Calculated properties

Crystal, Symmetry, System, Theory, Remark, Result, experiment
Ga2TeSe, -, "two-dimensional crystal, two layers, turned 180°, Te over a hollow", LDA, -, calculated band gap 0.84 eV, -
MnBi2Te4, -, "two-dimensional crystal, two layers, parallel, Te over a deeper Te", PBE+rVV10L+U, -, ionization energy 4.61 eV, -
MoSe2, -, "sheet, two layers, turned 180°, Se over Mo", PBE+D3(BJ), -, lattice constant a 3.280 Å; mean distance to the nearest neighbour 2.529 Å; height between the outermost atoms 9.738 Å; spacing of the two layers' centres 6.384 Å, -
Pb4GeCSn2, P3m1, 1 + 1 superlattice, GGA-PBE, -, energy of formation 0.62 eV/atom, -
Mn3Cu3Sn2, P-6m2, 1 + 1 superlattice, GGA-PBE, -, net moment 0.99 μB/atom, -
WMoSe2S2, P-6m2, 2 + 2 superlattice, GFN1-xTB (tight binding), -, volume 18.2 Å³/atom, -
WVSeSTe2, P3m1, 1 + 1 superlattice, LDA, -, net moment 0.11 μB/atom, -
Sr2SeS, P4/mmm, 1 + 1 superlattice, AM05, -, volume 28.6 Å³/atom, -
LaYGe4, P6/mmm, 2 + 2 superlattice, GGA-PBE, doubtful: it includes the strain energy of another functional's geometry, energy of formation -0.58 eV/atom, -
GaTe, -, "sheet, two layers, parallel, Te over a hollow", r²SCAN, doubtful, electron affinity 3.89 eV, -
VMoN2, P-6m2, -, PET-OMat-S (machine-learned potential), -, energy of formation -0.85 eV/atom, -
CdCl2, -, two-dimensional crystal, PBE+D3(BJ), -, electron affinity 4.00 eV, -
IrCu3, R-3m, -, r2SCAN+rVV10, doubtful: it includes the strain energy of another functional's geometry, energy of formation 0.08 eV/atom, -
PdCl2, R-3m, -, LDA, doubtful, density of states within about 0.4 eV of the Fermi level 1.395 states/eV per atom, -
CoPtNi2Cu2, P3m1, 1 + 1 superlattice, GGA-PBEsol, -, density 11.75 g/cm³; mean distance to the nearest neighbour 2.471 Å; lattice constant a 2.573 Å; lattice constant c 12.29 Å; mean distance from Co to its 12 nearest neighbours 2.516 Å; mean distance from Pt to its 12 nearest neighbours 2.611 Å, -
HfZrCr2C2N2, P3m1, 1 + 1 superlattice, GGA-PBEsol, not the ground state, density of states within about 0.4 eV of the Fermi level 0.662 states/eV per atom; spin polarisation near the Fermi level 49.86 %; largest spin moment on one atom 1.462 μB, -
rock-salt CsBr, Fm-3m, -, GGA-PBEsol, -, energy of formation -1.90 eV/atom, "CsBr (CsCl type, Pm-3m): formation enthalpy -94.3 kcal/mol (298 K)"
TiSe2, -, "two-dimensional crystal, two layers, turned 180°, Se over Ti", PBE+D3(BJ), -, work function 5.34 eV, -
Ga2SeS, -, "sheet, two layers, parallel, S over Se", HSE06@PBE, doubtful, ionization energy 5.97 eV, -
InMgSiN3, Cc, -, GGA-PBEsol, -, volume 12.1 Å³/atom, -
1T-HfS2, P-3m1, -, PET-OMAD-S+D3(BJ) (machine-learned potential), -, bulk modulus 49 GPa, bulk modulus 31.9 GPa
FeI2, -, "two-dimensional crystal, two layers, parallel, I over I", GGA-PBE, -, density of states within about 0.2 eV of the Fermi level 1.317 states/eV per atom; spin polarisation near the Fermi level -99.99 %; largest spin moment on one atom 3.286 μB, -
C, -, "two-dimensional crystal, two layers, parallel, C over a hollow", r2SCAN+rVV10, doubtful, work function 4.32 eV, -
CdSc2Se4, -, "two-dimensional crystal, two layers, parallel, Se over Se", PET-OMat-S+D3(BJ) (machine-learned potential), -, binding energy of the two layers 0.194 J/m², -